MACE-MPA-0 (machine-learned potential) run on Rb4PbP2 (R-3m) finished: lowest Γ-point phonon frequency excluding acoustic modes (imaginary reported as negative) = -67.91 cm^-1
PET-OMat-S (machine-learned potential) run on YCoH6 (R-3m) finished: bulk elastic modulus = 81 GPa
DFT-PBEsol run on BaCaAuSb (F-43m) finished: CBM effective mass = 0.13 mₑ
MACE-MPA-0 (machine-learned potential) run on Pd3AgCu2 (P-3m1) finished: volume per atom = 15 A^3/atom
DFT-r2SCAN run on BaCu2In (Pmma) finished: theoretical bandgap = 0.0 eV
DFT-HSE06 run on KSeO2Cl (P2_1/m) finished: theoretical bandgap = 3.2 eV
OFR2 run on ZnInGa3 (Cm) finished: E_form = 0.0 eV atom⁻¹
DFT-HSE06 run on Au3NbTe4 (P-43m), biaxially strained by -2% in the (110) plane finished: theoretical direct band gap = 1.688 eV
DFT-HSE06 run on TiNbMoCu (F-43m), -0.5% biaxial strain in the (001) plane finished: lowest Γ-point phonon frequency excluding acoustic modes (imaginary reported as negative) = 174.6 cm^-1
DFT-r2SCAN run on Ti3Ir2AgGaAl2 (Amm2) finished: D(E) averaged from about 0.2 eV below to about 0.2 eV above EF = 0.458 states/eV per atom
r²SCAN+D3(BJ)-ATM run on Mg3Te2S (Cc) finished: mean high-frequency relative permittivity = 4.699, n∞ (orientational average) = 2.168
DFT-r2SCAN run on Hf2ZrCu (P4/mmm) finished: ρab (phonon-limited, 300 K) = 38.50 μΩ-cm, phonon-limited resistivity along the c axis at room temperature = 95.93 μΩ-cm, electron-phonon coupling parameter = 0.370, 300 K electron mean free path = 4.265 nm